DFT results

reaction Rh(CH2CHCH2)(CO)2(g) + 6 HCOOH(g) → Rh(s) + 11 CO(g) + 11/2 H2(g) + 3 H2O(g)
functional: CCSD(T) with measured sublimation enthalpies
reaction enthalpy at 298 K: 5.18 eV

reaction Ir(CH2CHCH2)3(g) + 3/2 chd(g) → Ir(s) + 3/2 C6H6(g) + 3 CH3CHCH2(g), chd: 1,3-cyclohexadiene
functional: CCSD(T) with measured sublimation enthalpies
reaction enthalpy at 298 K: -2.12 eV

reaction MoH2Cp2(g) + 10 O2(g) → Mo(s) + 10 CO2(g) + 6 H2(g)
functional: ωB97M-V with measured sublimation enthalpies
remark: this method missed its lab check
reaction enthalpy at 298 K: -42.78 eV

reaction 11 Al(C2H5)3(g) + RuF5(g) → RuAl6(s) + 5 Al(C2H5)2F(g) + 23/2 C2H4(g) + 23/2 C2H6(g)
functional: ωB97M-V with measured sublimation enthalpies and rev-vdW-DF2's formation energy of the solid
remark: this method missed its lab check
reaction enthalpy at 298 K: -12.91 eV

reaction RuOF4(g) + 2 HCHO(g) → Ru(s) + CO2(g) + CO(g) + 4 HF(g)
functional: ωB97M-V with measured sublimation enthalpies
remark: this method missed its lab check
reaction enthalpy at 298 K: -6.94 eV

reaction Ti(N(CH3)2)4(g) + 3/2 [AlCl3]2(g) + 5/2 H2(g) → Al3Ti(s) + 4 CH3NCH2(g) + 9 HCl(g)
functional: CCSD(T) with measured sublimation enthalpies and rev-vdW-DF2's formation energy of the solid
reaction enthalpy at 298 K: 15.74 eV

reaction 3 Rh(CH2CHCH2)3(g) + 4 SiH3N(CH3)2(g) → Rh3Si4(s) + 9 CH3CHCH2(g) + 4 CH3NCH2(g) + 7/2 H2(g)
functional: ωB97M(2) with measured sublimation enthalpies and rev-vdW-DF2's formation energy of the solid
remark: the same calculation in ωB97M-V missed its lab check
reaction enthalpy at 298 K: -5.20 eV

reaction Ti(C6H6)2(g) + 6 AlH(CH3)2(g) → TiAl(s) + 5 Al(CH3)3(g) + 3/2 C6H6(g)
functional: ωB97M-V with measured sublimation enthalpies and rev-vdW-DF2's formation energy of the solid
remark: this method missed its lab check
reaction enthalpy at 298 K: -5.33 eV

reaction 5 Ni(acac)2(g) + 13 Al(C2H5)3(g) → Ni5Al3(s) + 10 Al(C2H5)2(acac)(g) + 19 C2H4(g) + 19/2 H2(g), acac: acetylacetonate
functional: ωB97M(2) with measured sublimation enthalpies and rev-vdW-DF2's formation energy of the solid
remark: the same calculation in ωB97M-V missed its lab check
reaction enthalpy at 298 K: -9.99 eV

reaction Co(iPr-amd)2(g) + 2 SiH3CH3(g) → CoSi2(s) + 2 CH3CCH(g) + 4 CH3CN(g) + 2 C2H4(g) + 9 H2(g), iPr-amd: N,N'-diisopropylacetamidinate
functional: ωB97M-V with measured sublimation enthalpies and rev-vdW-DF2's formation energy of the solid
remark: this method missed its lab check
reaction enthalpy at 298 K: 9.31 eV

reaction 1/2 [Cu(Me-amd)]2(g) + 3 Al(CH3)3(g) → CuAl2(s) + Al(Me-amd)(CH3)2(g) + 7 CH3(g), Me-amd: N,N'-dimethylacetamidinate
functional: ωB97M(2) with measured sublimation enthalpies and rev-vdW-DF2's formation energy of the solid
remark: the same calculation in ωB97M-V missed its lab check
reaction enthalpy at 298 K: 10.14 eV

the reaction MoCl5(g) + Si2Cl6(g) + 11/2 H2(g) → MoSi2(s) + 11 HCl(g)
functional: ωB97M-V with measured sublimation enthalpies and rev-vdW-DF2's formation energy of the solid
remark: this method missed its lab check
reaction enthalpy at 298 K: 1.84 eV

reaction Sc(N(CH3)2)3(g) + 3/2 [AlCl3]2(g) + 3 H2(g) → Al3Sc(s) + 3 HCN(g) + 3 CH4(g) + 9 HCl(g)
functional: ωB97M-V with measured sublimation enthalpies and rev-vdW-DF2's formation energy of the solid
remark: this method missed its lab check
reaction enthalpy at 298 K: 13.08 eV

reaction 3 Ir(CH2CHCH2)(CO)3(g) + 5/3 Si3H8(g) → Ir3Si5(s) + 3 CH3CHCH2(g) + 9 CO(g) + 31/6 H2(g)
functional: ωB97M(2) with measured sublimation enthalpies and rev-vdW-DF2's formation energy of the solid
remark: the same calculation in ωB97M-V missed its lab check
reaction enthalpy at 298 K: -2.13 eV

deposition of TiSi<sub>2</sub>(s) from Ti(C<sub>6</sub>H<sub>6</sub>)<sub>2</sub>(g) and 2 SiH<sub>2</sub>Cl<sub>2</sub>(g), releasing 2 C<sub>6</sub>H<sub>6</sub>(g) and 4 HCl(g)
functional: CCSD(T) with measured sublimation enthalpies and rev-vdW-DF2's formation energy of the solid
reaction enthalpy at 298 K: 1.09 eV

the reaction NbF5(g) + 5/3 SiH3CH3(g) → Nb(s) + 5/3 SiF3CH3(g) + 5/2 H2(g)
functional: CCSD(T) with measured sublimation enthalpies
reaction enthalpy at 298 K: -3.56 eV

reaction Al(C2H5)3(g) + Ni(CO)4(g) → NiAl(s) + 3 C2H4(g) + 4 CO(g) + 3/2 H2(g)
functional: CCSD(T) with measured sublimation enthalpies and rev-vdW-DF2's formation energy of the solid
reaction enthalpy at 298 K: 2.82 eV

reaction Rh(CH2CHCH2)3(g) + AlI3(g) + 3/2 H2(g) → RhAl(s) + 3 CH3CHCH2(g) + 3/2 I2(g)
functional: ωB97M(2) with measured sublimation enthalpies and rev-vdW-DF2's formation energy of the solid
remark: the same calculation in ωB97M-V missed its lab check
reaction enthalpy at 298 K: -0.72 eV

reaction RuH2(PF3)4(g) + SiCl4(g) + H2(g) → RuSi(s) + 4 PF3(g) + 4 HCl(g)
functional: CCSD(T) with measured sublimation enthalpies and rev-vdW-DF2's formation energy of the solid
reaction enthalpy at 298 K: 3.96 eV

reaction Co(CO)3(NO)(g) + 3 H2O(g) → Co(s) + 3 CO2(g) + 3 H2(g) + NO(g)
functional: ωB97M-V with measured sublimation enthalpies
remark: this method missed its lab check
reaction enthalpy at 298 K: -0.73 eV

the reaction 1/2 [Ta(CH3O)5]2(g) + 5 Al(C2H5)3(g) → Ta(s) + 5 Al(C2H5)2(CH3O)(g) + 5/2 C2H4(g) + 5/2 C2H6(g)
functional: ωB97M-V with measured sublimation enthalpies
remark: this method missed its lab check
reaction enthalpy at 298 K: 0.35 eV

the reaction Pt(CH3)2(cod)(g) + SiCl4(g) → PtSi(s) + 2 CH2CHCCH(g) + 2 CH3(g) + 4 HCl(g), cod: 1,5-cyclooctadiene
functional: ωB97M-V with measured sublimation enthalpies and rev-vdW-DF2's formation energy of the solid
remark: this method missed its lab check
reaction enthalpy at 298 K: 9.34 eV

reaction 2 Rh(CH2CHCH2)(CO)2(g) + 5 Al(CH3)3(g) → Rh2Al5(s) + 21/2 C2H2(g) + 4 CO(g) + 17 H2(g)
functional: ωB97M(2) with measured sublimation enthalpies and rev-vdW-DF2's formation energy of the solid
remark: the same calculation in ωB97M-V missed its lab check
reaction enthalpy at 298 K: 24.10 eV

the reaction Ru(acac)2(CO)2(g) + 4/3 Al(CH3)3(g) → RuAl(s) + 1/3 Al(acac)(CH3)2(g) + 5/3 CH3CCC(CH3)O(g) + 17/6 CO(g) + 5/2 CH4(g) + 5/6 H2O(g), acac: acetylacetonate
functional: ωB97M-V with measured sublimation enthalpies and rev-vdW-DF2's formation energy of the solid
remark: this method missed its lab check
reaction enthalpy at 298 K: 1.90 eV

the reaction Ta(CH3O)5(g) + Si2H6(g) → TaSi2(s) + 5 CO(g) + 21/2 H2(g)
functional: ωB97M-V with measured sublimation enthalpies and rev-vdW-DF2's formation energy of the solid
remark: this method missed its lab check
reaction enthalpy at 298 K: 6.85 eV

reaction 1/2 [NiCl2]2(g) + 3 SiH3N(CH3)2(g) → NiSi2(s) + 3 CH3NCH2(g) + SiCl2(g) + 6 H2(g)
functional: ωB97M(2) with measured sublimation enthalpies and rev-vdW-DF2's formation energy of the solid
remark: the same calculation in ωB97M-V missed its lab check
reaction enthalpy at 298 K: 2.43 eV

the reaction 2 RuCl4(g) + 3 SiHCl3(g) + 7 H2(g) → Ru2Si3(s) + 17 HCl(g)
functional: ωB97M(2) with measured sublimation enthalpies and rev-vdW-DF2's formation energy of the solid
remark: the same calculation in ωB97M-V missed its lab check
reaction enthalpy at 298 K: -1.66 eV

reaction 2 Ni(CH2CHCH2)Cp(g) + SiHCl3(g) + 3 H2(g) → Ni2Si(s) + 2 CpH(g) + 2 CH3CHCH2(g) + 3 HCl(g)
functional: ωB97M-V with measured sublimation enthalpies and rev-vdW-DF2's formation energy of the solid
remark: this method missed its lab check
reaction enthalpy at 298 K: -2.50 eV

the reaction Ni(iPr-dad)2(g) + SiH3N(CH3)2(g) → NiSi(s) + CH3NCH2(g) + 10/3 CH3CCH(g) + 2 CH3CN(g) + 2 HCN(g) + 22/3 H2(g), iPr-dad: 1,4-diisopropyl-1,4-diazabutadiene
functional: ωB97M(2) with measured sublimation enthalpies and rev-vdW-DF2's formation energy of the solid
remark: the same calculation in ωB97M-V missed its lab check
reaction enthalpy at 298 K: 11.25 eV

thermal decomposition of gaseous Ni(CO)<sub>4</sub> to solid nickel and 4 CO(g)
functional: ωB97M(2) with measured sublimation enthalpies
remark: the same calculation in ωB97M-V missed its lab check
reaction enthalpy at 298 K: 4.01 eV

reaction WCl6(g) + 2 SiCl4(g) + 7 H2(g) → WSi2(s) + 14 HCl(g)
functional: ωB97M-V with measured sublimation enthalpies and rev-vdW-DF2's formation energy of the solid
remark: this method missed its lab check
reaction enthalpy at 298 K: 4.64 eV